DFT results

Crystal, Space group, Case, Theory, Remark, Result
amorphous InGaZnO4 with a low mass density of 5.53 g cm⁻³, -, "In atom (neighbours O at 2.11, 2.12, 2.17, 2.21 and 2.31 Å; H at 1.91 Å; nearest metal Ga at 3.27 Å; 1.92 Å from the defect) at interstitial H (charge -1; as H on metal; nearest metals In at 1.9 Å, In at 2.0 Å, Zn at 2.2 Å, Ga at 3.2 Å and Zn at 3.3 Å)", LAK ΔSCF on r2SCAN geometries, "not checked against measurements; a learned potential made the glass; usually not the lowest form at this charge; without the cell's charged background, about 0.2 eV higher per unit of positive charge", "EB(In 3d) − ⟨EB(In 3d, defect-free film)⟩ -0.36 eV"
a-InGaZnO (In:Ga:Zn = 1:3:2), -, "In atom (neighbours O at 2.05, 2.10 and 2.20 Å; H at 1.79 and 1.99 Å; nearest metal Zn at 3.08 Å; 1.58 Å from the defect) at an O vacancy holding two H (charge 0; as two H on metals; the missing O was bonded to 2 In, 1 Ga and 1 Zn; nearest metals In at 1.6 Å, Ga at 1.8 Å, Zn at 2.7 Å, In at 3.3 Å and Ga at 3.8 Å)", LAK ΔSCF on r2SCAN geometries, not checked against measurements; a learned potential made the glass; the structure isn't a minimum in HSE06; includes a lasting rearrangement of the glass, "EB(In 3d) − ⟨EB(In 3d, defect-free film)⟩ 0.22 eV"
"indium gallium oxide (amorphous, 3 In per 1 Ga)", -, "In atom (with a share of the trapped electrons; neighbours O at 2.11, 2.13, 2.23, 2.31 and 2.38 Å; nearest metal Ga at 2.78 Å; 1.95 Å from the defect) at an O vacancy (charge 0; the missing O was bonded to 2 In and 1 Ga; nearest metals Ga at 1.6 Å, In at 2.0 Å, In at 2.6 Å, In at 2.9 Å and In at 3.7 Å)", LAK ΔSCF on r2SCAN geometries, not checked against measurements; a learned potential made the glass, "EB(In 3d) − ⟨EB(In 3d, defect-free film)⟩ -0.33 eV"
"indium gallium oxide (amorphous, 2 In per 1 Ga)", -, "In atom (with a share of the trapped electrons; neighbours O at 2.11, 2.17, 2.33, 2.37 and 2.44 Å; nearest metal Ga at 2.60 Å; 2.51 Å from the defect) at interstitial H (charge -1; as a hydroxyl; nearest metals In at 2.4 Å, In at 2.5 Å, In at 2.6 Å, Ga at 2.8 Å and In at 3.1 Å)", HSE06 ΔSCF on r2SCAN geometries, "not checked against measurements; a learned potential made the glass; the structure isn't a minimum in HSE06; it may ionize in a larger cell; metals trap two of the electrons, and in HSE06 such forms are almost never as stable as charge +1; without the cell's charged background, about 0.2 eV higher per unit of positive charge", "EB(In 3d) − ⟨EB(In 3d, defect-free film)⟩ -0.85 eV"
amorphous HfO2 on amorphous In3GaZn2O8, -, In atom (bonded to 5 O at 2.08 to 2.20 Å; 2.2 Å from the defect's centre; 2.4 Å into the amorphous In3GaZn2O8 from the interface) at an O vacancy (charge 0; 1.6 Å into the amorphous In3GaZn2O8 from the interface) in a stack, HSE06 ΔSCF, atoms' shifts narrowly missed their lab check; one small model of the interface, defect-induced shift in the In 3d binding energy of the same atom -0.21 eV
"indium zinc oxide (amorphous, 1 In per 2 Zn)", -, "In atom (with a share of the trapped electrons; neighbours O at 2.16, 2.16 and 2.28 Å; nearest metal Zn at 2.73 Å; 3.01 Å from the defect) at interstitial H (charge -1; as a hydroxyl; nearest metals In at 2.6 Å, Zn at 2.7 Å, In at 2.8 Å, Zn at 2.8 Å and Zn at 2.9 Å)", HSE06 ΔSCF on r2SCAN geometries, "not checked against measurements; a learned potential made the glass; metals trap two of the electrons, and in HSE06 such forms are almost never as stable as charge +1; includes a lasting rearrangement of the glass; without the cell's charged background, about 0.2 eV higher per unit of positive charge", "EB(In 3d) − ⟨EB(In 3d, defect-free film)⟩ 0.27 eV"
a-InGaZnO (In:Ga:Zn = 4:1:1), -, "In atom (neighbours O at 2.04, 2.12, 2.12 and 2.31 Å; H at 1.87 Å; nearest metal Zn at 3.19 Å; 1.87 Å from the defect) at an O vacancy holding one H (charge +1; as H on metal; the missing O was bonded to 3 In and 1 Zn; nearest metals In at 2.0 Å, In at 2.2 Å, Zn at 2.3 Å, In at 2.4 Å and Zn at 3.2 Å)", HSE06 ΔSCF on r2SCAN geometries, "not checked against measurements; a learned potential made the glass; without the cell's charged background, about 0.2 eV higher per unit of positive charge", "EB(In 3d) − ⟨EB(In 3d, defect-free film)⟩ 0.17 eV"
a-InGaZnO (In:Ga:Zn = 2:1:1), -, "In atom (neighbours O at 2.05, 2.06, 2.25 and 2.47 Å; H at 1.79 Å; nearest metal In at 3.05 Å; 1.79 Å from the defect) at an O vacancy holding two H (charge 0; as two H on metals; the missing O was bonded to 4 In; nearest metals In at 1.9 Å, In at 2.4 Å, In at 2.6 Å, In at 3.5 Å and In at 3.6 Å)", r2SCAN ΔSCF, not checked against measurements; a learned potential made the glass; includes a lasting rearrangement of the glass, "EB(In 3d) − ⟨EB(In 3d, defect-free film)⟩ 0.64 eV"
a-InGaZnO (In:Ga:Zn = 5:1:6), -, metal atom (of those within 4 Å) whose 1s level changes most at interstitial H (charge +1), r2SCAN ΔSCF, "not checked against measurements; a learned potential made the glass; without the cell's charged background, about 0.2 eV higher per unit of positive charge; some sites include a lasting rearrangement of the glass", "In 3d BE shift vs. the defect-free film's In mean (average of 8 In sites) 0.41 eV; min. ΔBE(In 3d) (8 In sites, vs. mean In BE of the defect-free film) 0.08 eV; maximum ΔEB(In 3d) over 8 In-occupied sites, referenced to the mean for In in the defect-free film 0.94 eV; Zn 2p BE shift vs. the defect-free film's Zn mean (average of 8 Zn sites) 0.17 eV; min. ΔBE(Zn 2p) (8 Zn sites, vs. mean Zn BE of the defect-free film) -0.54 eV; maximum ΔEB(Zn 2p) over 8 Zn-occupied sites, referenced to the mean for Zn in the defect-free film 0.60 eV"
a-InGaZnO (In:Ga:Zn = 4:2:3), -, "In atom (with a share of the trapped electrons; neighbours O at 2.12, 2.23 and 2.30 Å; nearest metal In at 2.99 Å; 3.58 Å from the defect) at an O vacancy holding one H (charge -1; as H on metal; the missing O was bonded to 1 In, 1 Ga and 2 Zn; nearest metals Ga at 1.7 Å, Zn at 2.1 Å, In at 2.5 Å, Zn at 2.9 Å and Zn at 3.5 Å)", r2SCAN ΔSCF, "not checked against measurements; a learned potential made the glass; it may ionize in a larger cell; metals trap two of the electrons, and in HSE06 such forms are almost never as stable as charge +1; without the cell's charged background, about 0.2 eV higher per unit of positive charge", "EB(In 3d) − ⟨EB(In 3d, defect-free film)⟩ -0.23 eV"
amorphous In-Ga-Zn oxide (In:Ga:Zn = 1:1:2), -, "In atom (with a share of the trapped electrons; neighbours O at 2.14, 2.20, 2.31 and 2.34 Å; nearest metal Zn at 2.75 Å; 1.69 Å from the defect) at an O vacancy holding one H (charge -1; as H on metal; the missing O was bonded to 2 In and 2 Zn; nearest metals In at 1.7 Å, Zn at 1.9 Å, Zn at 2.0 Å, Zn at 2.6 Å and Zn at 3.3 Å)", r2SCAN ΔSCF, "not checked against measurements; a learned potential made the glass; it may ionize in a larger cell; metals trap two of the electrons, and in HSE06 such forms are almost never as stable as charge +1; includes a lasting rearrangement of the glass; without the cell's charged background, about 0.2 eV higher per unit of positive charge", "EB(In 3d) − ⟨EB(In 3d, defect-free film)⟩ -0.21 eV"
amorphous In-Zn oxide (In:Zn = 1:1), -, "In atom (with a share of the trapped electrons; neighbours O at 2.17, 2.20, 2.21, 2.21 and 2.37 Å; nearest metal In at 2.87 Å; 4.89 Å from the defect) at interstitial H (charge -1; as a hydroxyl; nearest metals Zn at 2.5 Å, Zn at 2.6 Å, Zn at 2.7 Å, In at 2.8 Å and Zn at 3.0 Å)", LAK ΔSCF on r2SCAN geometries, "not checked against measurements; a learned potential made the glass; it may ionize in a larger cell; metals trap two of the electrons, and in HSE06 such forms are almost never as stable as charge +1; includes a lasting rearrangement of the glass; without the cell's charged background, about 0.2 eV higher per unit of positive charge", "EB(In 3d) − ⟨EB(In 3d, defect-free film)⟩ -0.77 eV"
non-crystalline SiO2 layer over a non-crystalline InGaZnO4 underlayer, -, In atom (bonded to 6 O at 2.01 to 2.45 Å; 0.7 Å into the amorphous SiO2 from the interface) in a stack, r2SCAN ΔSCF on HSE06 geometries, atoms' shifts narrowly missed their lab check; one small model of the interface; includes this model's interface dipole, EB − ⟨EB⟩ for In 3d (average taken inside the amorphous InGaZnO4) 1.04 eV
a-InGaZnO (In:Ga:Zn = 5:1:3), -, "In atom (with a share of the trapped electrons; neighbours O at 2.15, 2.19, 2.23 and 2.34 Å; nearest metal Zn at 2.61 Å; 3.88 Å from the defect) at interstitial H (charge -1; as a hydroxyl; nearest metals Zn at 2.3 Å, Zn at 2.6 Å, Zn at 2.6 Å, In at 2.7 Å and Ga at 3.0 Å)", LAK ΔSCF on r2SCAN geometries, "not checked against measurements; a learned potential made the glass; it may ionize in a larger cell; metals trap two of the electrons, and in HSE06 such forms are almost never as stable as charge +1; without the cell's charged background, about 0.2 eV higher per unit of positive charge", "EB(In 3d) − ⟨EB(In 3d, defect-free film)⟩ -0.25 eV"
amorphous Al2O3 on amorphous InGaZnO4, -, In atom (bonded to 3 O at 2.11 to 2.31 Å and 1 Al at 2.87 Å; 2.0 Å from the defect's centre; 0.9 Å into the amorphous InGaZnO4 from the interface) at an O vacancy (charge 0; 0.4 Å into the amorphous Al2O3 from the interface) in a stack, HSE06 ΔSCF, atoms' shifts narrowly missed their lab check; one small model of the interface; includes a wider rearrangement of the stack, defect-induced shift in the In 3d binding energy of the same atom -0.92 eV
a-InGaZnO (In:Ga:Zn = 3:2:1), -, metal with a share of the trapped electrons at an O vacancy holding one H (charge -1; with two electrons trapped on metals), HSE06 ΔSCF on r2SCAN geometries, "not checked against measurements; a learned potential made the glass; without the cell's charged background, about 0.2 eV higher per unit of positive charge; most sites may ionize in a larger cell; some sites include a lasting rearrangement of the glass; most sites are probably less stable than at charge +1", "In 3d BE shift vs. the defect-free film's In mean (average of 9 In sites) -0.60 eV; min. ΔBE(In 3d) (9 In sites, vs. mean In BE of the defect-free film) -1.05 eV; maximum ΔEB(In 3d) over 9 In-occupied sites, referenced to the mean for In in the defect-free film -0.11 eV"
"indium gallium oxide (amorphous, 1 In per 1 Ga)", -, "In atom (with a share of the trapped electrons; neighbours O at 2.02, 2.16, 2.38 and 2.53 Å; nearest metal In at 2.94 Å; 1.75 Å from the defect) at an O vacancy (charge 0; the missing O was bonded to 4 In; nearest metals In at 1.7 Å, In at 2.1 Å, In at 2.5 Å, In at 2.6 Å and Ga at 3.8 Å)", r2SCAN ΔSCF, not checked against measurements; a learned potential made the glass; includes a lasting rearrangement of the glass, "EB(In 3d) − ⟨EB(In 3d, defect-free film)⟩ -0.70 eV"
a-InGaZnO (In:Ga:Zn = 1:1:4), -, "In atom (with a share of the trapped electrons; neighbours O at 2.14, 2.15, 2.30 and 2.46 Å; nearest metal In at 2.79 Å; 4.9 Å from the defect) at interstitial H (charge -1; as a hydroxyl; nearest metals In at 2.5 Å, Zn at 2.7 Å, Zn at 2.7 Å, Zn at 2.7 Å and Zn at 2.7 Å)", HSE06 ΔSCF on r2SCAN geometries, "not checked against measurements; a learned potential made the glass; metals trap two of the electrons, and in HSE06 such forms are almost never as stable as charge +1; includes a lasting rearrangement of the glass; without the cell's charged background, about 0.2 eV higher per unit of positive charge", "EB(In 3d) − ⟨EB(In 3d, defect-free film)⟩ -0.17 eV"
bixbyite In2O3, Ia-3, "scandium substituting for indium, charge 0, on the In site with 6 O at 2.13 to 2.23 Å, atom: In with 6 O at 2.13 to 2.24 Å, 3.4 Å from the defect", HSE06 ΔSCF on r2SCAN geometries, "such values missed their lab check, which had only other elements", In 3d BE shift referenced to the same crystallographic site in the pristine host -0.02 eV; In 3d XPS chemical shift vs. the mean of all indium sites in the defect-free crystal -0.01 eV
"indium zinc oxide (amorphous, 2 In per 1 Zn)", -, "In atom (with a share of the trapped electrons; neighbours O at 2.19, 2.20, 2.30, 2.32 and 2.32 Å; nearest metal In at 3.04 Å; 2.42 Å from the defect) at interstitial H (charge -1; as a hydroxyl; nearest metals In at 2.3 Å, Zn at 2.3 Å, In at 2.4 Å, In at 2.5 Å and In at 2.9 Å)", LAK ΔSCF on r2SCAN geometries, "not checked against measurements; a learned potential made the glass; it may ionize in a larger cell; metals trap two of the electrons, and in HSE06 such forms are almost never as stable as charge +1; includes a lasting rearrangement of the glass; without the cell's charged background, about 0.2 eV higher per unit of positive charge", "EB(In 3d) − ⟨EB(In 3d, defect-free film)⟩ -0.36 eV"
amorphous In-Ga-Zn oxide (In:Ga:Zn = 3:1:1), -, "In atom (neighbours O at 2.09, 2.12, 2.19, 2.21, 2.26 and 2.31 Å; nearest metal In at 3.16 Å; 2.73 Å from the defect) at interstitial H (charge +1; as a hydroxyl; nearest metals In at 2.5 Å, Ga at 2.6 Å, In at 2.7 Å, In at 2.7 Å and In at 2.8 Å)", r2SCAN ΔSCF, "not checked against measurements; a learned potential made the glass; without the cell's charged background, about 0.2 eV higher per unit of positive charge", "EB(In 3d) − ⟨EB(In 3d, defect-free film)⟩ 0.10 eV"
a-InGaZnO (In:Ga:Zn = 2:2:1), -, "In atom (with a share of the trapped electrons; neighbours O at 2.15, 2.19, 2.20 and 2.20 Å; nearest metal Ga at 2.57 Å; 2.91 Å from the defect) at interstitial H (charge -1; as a hydroxyl; nearest metals Ga at 2.3 Å, In at 2.7 Å, Ga at 2.9 Å, In at 2.9 Å and Ga at 2.9 Å)", LAK ΔSCF on r2SCAN geometries, "not checked against measurements; a learned potential made the glass; metals trap two of the electrons, and in HSE06 such forms are almost never as stable as charge +1; without the cell's charged background, about 0.2 eV higher per unit of positive charge", "EB(In 3d) − ⟨EB(In 3d, defect-free film)⟩ -0.36 eV"
CuAu-I ordered InGaAs2, P-4m2, "O on As's site, In and Ga in alternate (001) planes (the real alloy is mostly random), charge +1, atom: In with 1 O at 2.22 Å and 3 As at 2.62 to 2.68 Å, 2.2 Å from the defect", PBEsol ΔSCF on r2SCAN geometries, "such values missed their lab check, which had only other elements; one k-point can split like atoms by about 0.3 eV", ΔBE(In 3d) vs. defect-free bulk 0.46 eV
a-InGaZnO (In:Ga:Zn = 10:1:1), -, "In atom (neighbours O at 2.01, 2.04, 2.11, 2.37 and 2.40 Å; nearest metal In at 3.06 Å; 2.48 Å from the defect) at an O vacancy (charge +2; the missing O was bonded to 3 In; nearest metals In at 2.3 Å, In at 2.5 Å, In at 3.0 Å, In at 3.2 Å and In at 3.5 Å)", LAK ΔSCF on r2SCAN geometries, "not checked against measurements; a learned potential made the glass; without the cell's charged background, about 0.2 eV higher per unit of positive charge", "EB(In 3d) − ⟨EB(In 3d, defect-free film)⟩ 0.61 eV"
ZB InP, -, "magnesium substituting for indium, charge -1, atom: In with 4 P at 2.53 to 2.57 Å, 4.1 Å from the defect", r2SCAN ΔSCF, "such values missed their lab check, which had only other elements; one k-point can split like atoms by about 0.3 eV", "ΔBE(In 3d) vs. defect-free bulk -0.28 eV; initial-state component of the indium 3d XPS chemical shift, referenced to the defect-free host -0.29 eV; final-state contribution to the In 3d core-level shift relative to the perfect crystal 0.01 eV"